Calculated properties

Q: What does r2SCAN meta-GGA give for an O atom (bonded to 1 Ga and 3 Zn; 3.11 Å from the defect) at interstitial H (charge -1; as H on metal; nearest metals Zn at 1.6 Å, Zn at 1.7 Å, Ga at 2.3 Å, Zn at 2.9 Å and Zn at 3.0 Å) in non-crystalline In–Ga–Zn oxide with [In]:[Ga]:[Zn] = 1:3:6 (remark: such values missed their lab check; a learned potential made the glass; usually not the lowest form at this charge)?
A: The C_Q(¹⁷O) is 1.36 MHz and the EFG tensor asymmetry is 0.64.

Q: What does r2SCAN meta-GGA give for an O atom (bonded to 2 In and 1 Ga; to 2 In, 1 Ga and 1 Zn without the defect; 3.23 Å from the defect) at an O vacancy holding one H (charge -1; as H on metal; the missing O was bonded to 2 In, 1 Ga and 1 Zn; nearest metals In at 1.5 Å, In at 1.8 Å, In at 2.6 Å, In at 2.8 Å and Ga at 3.4 Å) in amorphous In-Ga-Zn oxide (In:Ga:Zn = 2:3:1) (remark: such values missed their lab check; a learned potential made the glass; metals trap two of the electrons, and in HSE06 such forms are almost never as stable as charge +1)?
A: The C_Q(¹⁷O) is 4.16 MHz and the EFG tensor asymmetry is 0.72.

Q: What does HSE06 on r2SCAN geometries give for an O atom (bonded to 2 Ga and 1 Zn; 3.83 Å from the defect) at an O vacancy holding one H (charge -1; as H on metal; the missing O was bonded to 2 Ga and 1 Zn; nearest metals Ga at 1.6 Å, Zn at 1.6 Å, Ga at 1.9 Å, Zn at 3.6 Å and Ga at 3.8 Å) in non-crystalline InGaZnO₄ (remark: such values missed their lab check; a learned potential made the glass; metals trap two of the electrons, and in HSE06 such forms are almost never as stable as charge +1; includes a lasting rearrangement of the glass)?
A: The C_Q(¹⁷O) is 4.76 MHz.

Task: estimate the r2SCAN with semicore states result for an O atom (bonded to 1 In and 2 Ga at 1.87 to 2.29 Å) in amorphous InGaO_x (In/Ga = 1/1) (defect-free, quenched sample 3) (remark: such values missed their lab check; a learned potential made the glass).
Answer: C_Q(¹⁷O) 5.44 MHz

Task: estimate the HSE06 on r2SCAN geometries result for an O atom (bonded to 2 In and 1 Ga; 2.88 Å from the defect) at an O vacancy holding one H (charge +1; as H on metal; the missing O was bonded to 2 In and 2 Ga; nearest metals Ga at 1.8 Å, Ga at 2.0 Å, In at 2.3 Å, In at 2.4 Å and Ga at 3.4 Å) in non-crystalline In–Ga–Zn oxide with [In]:[Ga]:[Zn] = 4:1:1 (remark: such values missed their lab check; a learned potential made the glass).
Answer: C_Q(¹⁷O) 3.97 MHz

Q: What does r2SCAN meta-GGA give for an O atom (bonded to 1 Ga and 3 Zn at 1.85 to 2.03 Å) in non-crystalline In–Ga–Zn oxide with [In]:[Ga]:[Zn] = 1:1:4 (defect-free, quenched sample 4) (remark: such values missed their lab check; a learned potential made the glass)?
A: The C_Q(¹⁷O) is -3.26 MHz and the EFG tensor asymmetry is 0.62.

Q: What does LAK on r2SCAN geometries give for an O atom (bonded to 2 Ga and 1 Zn; 2.99 Å from the defect) at interstitial H (charge -1; as a hydroxyl; nearest metals Ga at 2.3 Å, Zn at 2.4 Å, Ga at 2.5 Å, Ga at 2.6 Å and Ga at 2.7 Å) in amorphous GaZnO_x (Ga/Zn = 5/1) (remark: such values missed their lab check; a learned potential made the glass; metals trap two of the electrons, and in HSE06 such forms are almost never as stable as charge +1; includes a lasting rearrangement of the glass)?
A: The C_Q(¹⁷O) is 5.02 MHz.

Task: estimate the HSE06 on r2SCAN geometries result for an O atom (bonded to 2 In, 1 Ga and 1 Zn; 3.11 Å from the defect) at interstitial H (charge +1; as a hydroxyl; nearest metals Zn at 2.3 Å, Zn at 2.4 Å, In at 2.6 Å, In at 2.6 Å and In at 2.8 Å) in non-crystalline In–Ga–Zn oxide with [In]:[Ga]:[Zn] = 3:1:2 (remark: such values missed their lab check; a learned potential made the glass).
Answer: C_Q(¹⁷O) 3.40 MHz

Q: What does LAK on r2SCAN geometries give for an O atom (bonded to 1 In, 1 Ga and 2 Zn; 2.50 Å from the defect) at interstitial H (charge -1; as a hydroxyl; nearest metals In at 2.3 Å, Zn at 2.5 Å, In at 2.6 Å, Zn at 2.8 Å and In at 2.9 Å) in non-crystalline In–Ga–Zn oxide with [In]:[Ga]:[Zn] = 4:2:3 (remark: such values missed their lab check; a learned potential made the glass; metals trap two of the electrons, and in HSE06 such forms are almost never as stable as charge +1; includes a lasting rearrangement of the glass)?
A: The C_Q(¹⁷O) is -2.69 MHz.

Q: What does LAK on r2SCAN geometries give for an O atom (bonded to 3 Ga; 3.88 Å from the defect) at interstitial H (charge -1; as H on metal; nearest metals Ga at 1.6 Å, Ga at 2.2 Å, Ga at 2.5 Å, Ga at 2.6 Å and Ga at 3.2 Å) in non-crystalline Ga₂O₃ (remark: such values missed their lab check; a learned potential made the glass; usually not the lowest form at this charge; includes a lasting rearrangement of the glass)?
A: The C_Q(¹⁷O) is 5.94 MHz.

Q: What does HSE06 on r2SCAN geometries give for an O atom (bonded to 2 In and 1 Ga; 3.08 Å from the defect) at interstitial H (charge -1; as a hydroxyl; nearest metals Ga at 2.5 Å, Ga at 2.6 Å, In at 2.8 Å, Ga at 3.1 Å and Ga at 3.1 Å) in amorphous In-Ga-Zn oxide (In:Ga:Zn = 2:1:1) (remark: such values missed their lab check; a learned potential made the glass; it may ionize in a larger cell; metals trap two of the electrons, and in HSE06 such forms are almost never as stable as charge +1; includes a lasting rearrangement of the glass)?
A: The C_Q(¹⁷O) is 4.32 MHz.

Task: estimate the LAK on r2SCAN geometries result for an O atom (bonded to 4 In at 2.09 to 2.25 Å) in non-crystalline In–Ga–Zn oxide with [In]:[Ga]:[Zn] = 5:1:3 (defect-free, quenched sample 1) (remark: such values missed their lab check; a learned potential made the glass).
Answer: C_Q(¹⁷O) -1.77 MHz

Q: What does HSE06 on r2SCAN geometries give for an O atom (bonded to 3 In and 1 Zn at 1.96 to 2.24 Å) in amorphous In-Ga-Zn oxide (In:Ga:Zn = 10:1:1) (defect-free, quenched sample 1) (remark: such values missed their lab check; a learned potential made the glass)?
A: The C_Q(¹⁷O) is -1.81 MHz.

Task: estimate the HSE06 on r2SCAN geometries result for an O atom (of a hydroxyl; neighbours Zn at 2.11 Å (which has 5 O), In at 2.19 Å (6 O), In at 2.40 Å (6 O); H at 0.972 Å; 0.97 Å from the defect) at interstitial H (charge -1; as a hydroxyl; nearest metals Zn at 2.2 Å, Zn at 2.4 Å, In at 2.6 Å, In at 2.6 Å and In at 2.7 Å) in amorphous InZnO_x (In/Zn = 1/1) (remark: such values missed their lab check; a learned potential made the glass; metals trap two of the electrons, and in HSE06 such forms are almost never as stable as charge +1; includes a lasting rearrangement of the glass).
Answer: C_Q(¹⁷O) -5.63 MHz and EFG tensor asymmetry 0.32

Task: estimate the r2SCAN meta-GGA result for an O atom (bonded to 2 In and 2 Zn at 1.95 to 2.31 Å) in amorphous InZnO_x (In/Zn = 1/2) (defect-free, quenched sample 1) (remark: such values missed their lab check; a learned potential made the glass; the sign means little, as η is near 1).
Answer: C_Q(¹⁷O) 2.37 MHz and EFG tensor asymmetry 0.96

Q: What does HSE06 on r2SCAN geometries give for an O atom (bonded to 4 In; 3.00 Å from the defect) at an O vacancy (charge 0; the missing O was bonded to 4 In; nearest metals In at 1.8 Å, In at 2.0 Å, In at 2.6 Å, In at 3.0 Å and In at 3.7 Å) in non-crystalline In₂O₃ (remark: such values missed their lab check; a learned potential made the glass; it may ionize in a larger cell)?
A: The C_Q(¹⁷O) is 4.04 MHz.

Q: What does LAK on r2SCAN geometries give for an O atom (bonded to 3 In and 1 Ga; 3.23 Å from the defect) at an O vacancy (charge 0; the missing O was bonded to 1 In and 2 Ga; nearest metals Ga at 2.0 Å, In at 2.1 Å, Ga at 2.3 Å, In at 2.4 Å and In at 3.2 Å) in amorphous InGaO_x (In/Ga = 2/1) (remark: such values missed their lab check; a learned potential made the glass)?
A: The C_Q(¹⁷O) is -2.16 MHz.

Q: What does r2SCAN meta-GGA give for an O atom (bonded to 1 In and 2 Ga; 2.66 Å from the defect) at an O vacancy (charge 0; the missing O was bonded to 4 Ga; nearest metals Ga at 1.3 Å, Ga at 1.6 Å, Ga at 2.3 Å, Ga at 2.3 Å and Ga at 3.4 Å) in amorphous InGaO_x (In/Ga = 1/5) (remark: such values missed their lab check; a learned potential made the glass)?
A: The C_Q(¹⁷O) is -4.89 MHz and the EFG tensor asymmetry is 0.80.

Q: What does HSE06 on r2SCAN geometries give for an O atom (of a hydroxyl; neighbours In at 2.21 Å (which has 6 O), In at 2.25 Å (5 O); H at 0.977 Å; 0.98 Å from the defect) at interstitial H (charge +1; as a hydroxyl; nearest metals Ga at 2.4 Å, In at 2.6 Å, In at 2.7 Å, In at 2.9 Å and In at 3.0 Å) in non-crystalline In–Ga–Zn oxide with [In]:[Ga]:[Zn] = 1:2:1 (remark: such values missed their lab check; a learned potential made the glass; the sign means little, as η is near 1)?
A: The C_Q(¹⁷O) is 6.24 MHz and the EFG tensor asymmetry is 0.81.

Task: estimate the LAK on r2SCAN geometries result for an O atom (bonded to 1 Ga and 3 Zn; 2.60 Å from the defect) at interstitial H (charge +1; as a hydroxyl; nearest metals Ga at 2.3 Å, Zn at 2.4 Å, Zn at 2.5 Å, Zn at 2.6 Å and In at 3.1 Å) in non-crystalline In–Ga–Zn oxide with [In]:[Ga]:[Zn] = 1:1:2 (remark: such values missed their lab check; a learned potential made the glass).
Answer: C_Q(¹⁷O) -0.89 MHz

Q: What does HSE06 on r2SCAN geometries give for an O atom (of a hydroxyl; neighbours In at 2.09 Å (which has 5 O), In at 2.28 Å (6 O); H at 0.977 Å; 0.98 Å from the defect) at interstitial H (charge +1; as a hydroxyl; nearest metals In at 2.4 Å, In at 2.6 Å, Ga at 2.7 Å, In at 3.1 Å and In at 3.3 Å) in non-crystalline In–Ga–Zn oxide with [In]:[Ga]:[Zn] = 2:2:1 (remark: such values missed their lab check; a learned potential made the glass; includes a lasting rearrangement of the glass; the sign means little, as η is near 1)?
A: The C_Q(¹⁷O) is 5.82 MHz and the EFG tensor asymmetry is 0.79.

Task: estimate the HSE06 on r2SCAN geometries result for an O atom (bonded to 1 In and 3 Zn at 1.91 to 2.16 Å) in amorphous InZnO_x (In/Zn = 1/5) (defect-free, quenched sample 1) (remark: such values missed their lab check; a learned potential made the glass).
Answer: C_Q(¹⁷O) 2.63 MHz

Task: estimate the HSE06 on r2SCAN geometries result for an O atom (bonded to 2 In and 2 Zn; to 2 In and 1 Zn without the defect; 2.98 Å from the defect) at an O vacancy holding one H (charge -1; as H on metal; the missing O was bonded to 1 In, 1 Ga and 2 Zn; nearest metals Ga at 1.5 Å, In at 1.9 Å, Zn at 2.2 Å, In at 3.0 Å and In at 3.6 Å) in non-crystalline In–Ga–Zn oxide with [In]:[Ga]:[Zn] = 2:1:2 (remark: such values missed their lab check; a learned potential made the glass; metals trap two of the electrons, and in HSE06 such forms are almost never as stable as charge +1).
Answer: C_Q(¹⁷O) -2.74 MHz

Task: estimate the r2SCAN meta-GGA result for an O atom (bonded to 2 In and 2 Zn at 1.96 to 2.31 Å) in amorphous InZnO_x (In/Zn = 1/3) (defect-free, quenched sample 1) (remark: such values missed their lab check; a learned potential made the glass).
Answer: C_Q(¹⁷O) -1.49 MHz and EFG tensor asymmetry 0.41

Task: estimate the LAK on r2SCAN geometries result for an O atom (bonded to 4 In; 4.00 Å from the defect) at an O vacancy (charge 0; the missing O was bonded to 1 In and 2 Ga; nearest metals Ga at 1.5 Å, In at 1.9 Å, Ga at 2.4 Å, Ga at 2.7 Å and Ga at 3.5 Å) in amorphous InGaO_x (In/Ga = 3/1) (remark: such values missed their lab check; a learned potential made the glass; the sign means little, as η is near 1).
Answer: C_Q(¹⁷O) -1.47 MHz

Task: estimate the LAK on r2SCAN geometries result for an O atom (bonded to 1 In and 2 Ga; 3.34 Å from the defect) at interstitial H (charge -1; as a hydroxyl; nearest metals Zn at 2.4 Å, In at 2.7 Å, Ga at 2.7 Å, Zn at 2.7 Å and In at 2.8 Å) in non-crystalline In–Ga–Zn oxide with [In]:[Ga]:[Zn] = 1:3:2 (remark: such values missed their lab check; a learned potential made the glass; metals trap two of the electrons, and in HSE06 such forms are almost never as stable as charge +1; includes a lasting rearrangement of the glass).
Answer: C_Q(¹⁷O) 3.58 MHz